Computed values

When the Ca-Mn pair (Ca_{Ga}–Mn_{Ga}) in gallium nitride (charge -1, spin 2, about Cs symmetry, nucleus: Ga with 4 N at 1.92 to 1.96 Å, 3.21 Å from the atom with the most spin, mean of 2 alike) is calculated with r2SCAN on HSE06 geometries (remark: the isotropic part lacks core polarization; in a test radical the isotropic part was over 25% off the all-electron value), the ⁶⁹Ga isotropic hyperfine coupling is 17.6 MHz and the dipolar hyperfine coupling T(⁶⁹Ga) (A∥ = A_iso + 2T) is 1.05 MHz.